## Ti2GaC in #166, spin-orbit: if heavy
r²SCAN results
r2SCAN resistivity of a square wire of width 8 nm at 300 K, including any spin-orbit correction: 20.9 μΩ·cm

## Ti2Ge in #189, spin-orbit: if heavy
r²SCAN results
r2SCAN resistivity of a square wire of width 8 nm at 300 K, including any spin-orbit correction: 22.1 μΩ·cm

## Sc2AsS in #141, spin-orbit: if heavy
r²SCAN results
r2SCAN resistivity of a square wire of width 8 nm at 300 K, including any spin-orbit correction: 30.2 μΩ·cm

## Sc3ZrN4 in #139
r²SCAN results
r2SCAN resistivity of a square wire of width 8 nm at 300 K, including any spin-orbit correction: 24.7 μΩ·cm
electron transport relaxation time τ_tr at 300 K (Drude model, r2SCAN, incl. any SOC correction): 17.4 fs
phonon-limited electrical resistivity at 77 K from the Ziman formula: 0.37 μΩ·cm
plasma energy ħω_p calculated with r2SCAN, including any SOC shift: 5.06 eV
phonon-limited TCR at 300 K (r2SCAN, including any SOC correction): 0.528 % per K
r2SCAN electrical resistivity anisotropy ratio (max/min, including any SOC correction): 1.06

## ScSi in #141, spin-orbit: if heavy
r²SCAN results
r2SCAN resistivity of a square wire of width 8 nm at 300 K, including any spin-orbit correction: 50.1 μΩ·cm

## Sc3P2S in #164, spin-orbit: if heavy
r²SCAN results
r2SCAN resistivity of a square wire of width 8 nm at 300 K, including any spin-orbit correction: 36.3 μΩ·cm

## Rh3B2 in #167, spin-orbit: if heavy
r²SCAN results
r2SCAN resistivity of a square wire of width 8 nm at 300 K, including any spin-orbit correction: 29.5 μΩ·cm

## LiYAlB6 in #51, spin-orbit: if heavy
r²SCAN results
r2SCAN resistivity of a square wire of width 8 nm at 300 K, including any spin-orbit correction: 15.5 μΩ·cm

## Mg2TiAlB8 in Pmmm, spin-orbit: if heavy
r²SCAN results
r2SCAN resistivity of a square wire of width 8 nm at 300 K, including any spin-orbit correction: 34.9 μΩ·cm

## CuGa2 in Fm-3m, spin-orbit: if heavy
r²SCAN results
r2SCAN resistivity of a square wire of width 8 nm at 300 K, including any spin-orbit correction: 13.6 μΩ·cm

## Mg2Ni3Ge in #166, spin-orbit: if heavy
r²SCAN results
r2SCAN resistivity of a square wire of width 8 nm at 300 K, including any spin-orbit correction: 15.3 μΩ·cm

## Sc4TiN4 in #87
r²SCAN results
r2SCAN resistivity of a square wire of width 8 nm at 300 K, including any spin-orbit correction: 50.3 μΩ·cm
electron transport relaxation time τ_tr at 300 K (Drude model, r2SCAN, incl. any SOC correction): 16.4 fs
Ziman resistivity ρ_e-ph at T = 77 K (r²SCAN plus SOC correction, if any): 1.21 μΩ·cm
plasma energy ħω_p calculated with r2SCAN, including any SOC shift: 3.12 eV
relative temperature coefficient of the electron-phonon resistivity, d(ln ρ)/dT, at 300 K: 0.494 % per K
r2SCAN electrical resistivity anisotropy ratio (max/min, including any SOC correction): 1.76

## TiGeAs in #129, spin-orbit: if heavy
r²SCAN results
r2SCAN resistivity of a square wire of width 8 nm at 300 K, including any spin-orbit correction: 33.9 μΩ·cm

## CaYC in #160, spin-orbit: if heavy
r²SCAN results
r2SCAN resistivity of a square wire of width 8 nm at 300 K, including any spin-orbit correction: 37.5 μΩ·cm

## NiRuAl2 in P4/mmm, spin-orbit: if heavy
r²SCAN results
r2SCAN resistivity of a square wire of width 8 nm at 300 K, including any spin-orbit correction: 22.2 μΩ·cm

## ScBeSi in #129
r²SCAN results
r2SCAN resistivity of a square wire of width 8 nm at 300 K, including any spin-orbit correction: 42.5 μΩ·cm
electron transport relaxation time τ_tr at 300 K (Drude model, r2SCAN, incl. any SOC correction): 9.1 fs
Ziman resistivity ρ_e-ph at T = 77 K (r²SCAN plus SOC correction, if any): 3.21 μΩ·cm
plasma energy ħω_p calculated with r2SCAN, including any SOC shift: 4.07 eV
phonon-limited TCR at 300 K (r2SCAN, including any SOC correction): 0.416 % per K
r2SCAN electrical resistivity anisotropy ratio (max/min, including any SOC correction): 1.45

## LiTi5C4O2 in #164, spin-orbit: if heavy
r²SCAN results
r2SCAN resistivity of a square wire of width 8 nm at 300 K, including any spin-orbit correction: 24.9 μΩ·cm

## Nb5Mo3 in #229, spin-orbit: if heavy
r²SCAN results
r2SCAN resistivity of a square wire of width 8 nm at 300 K, including any spin-orbit correction: 16.5 μΩ·cm

## Sc7O8 in Fm-3m, spin-orbit: if heavy
r²SCAN results
r2SCAN resistivity of a square wire of width 8 nm at 300 K, including any spin-orbit correction: 42.1 μΩ·cm

## Sc3ZnB5 in Cmcm, spin-orbit: if heavy
r²SCAN results
r2SCAN resistivity of a square wire of width 8 nm at 300 K, including any spin-orbit correction: 19.8 μΩ·cm

## NiCuAl3 in #164
r²SCAN results
r2SCAN resistivity of a square wire of width 8 nm at 300 K, including any spin-orbit correction: 18.8 μΩ·cm
electron transport relaxation time τ_tr at 300 K (Drude model, r2SCAN, incl. any SOC correction): 31.4 fs
phonon-limited electrical resistivity at 77 K from the Ziman formula: 0.49 μΩ·cm
plasma energy ħω_p calculated with r2SCAN, including any SOC shift: 5.37 eV
phonon-limited TCR at 300 K (r2SCAN, including any SOC correction): 0.405 % per K
r2SCAN electrical resistivity anisotropy ratio (max/min, including any SOC correction): 2.59

## Ca2MgPd3 in #166, spin-orbit: if heavy
r²SCAN results
r2SCAN resistivity of a square wire of width 8 nm at 300 K, including any spin-orbit correction: 21.2 μΩ·cm

## Zr5BC4 in I4/m, spin-orbit: if heavy
r²SCAN results
r2SCAN resistivity of a square wire of width 8 nm at 300 K, including any spin-orbit correction: 23.6 μΩ·cm

## C11b MoGe2, spin-orbit: if heavy
r²SCAN results
r2SCAN resistivity of a square wire of width 8 nm at 300 K, including any spin-orbit correction: 38.8 μΩ·cm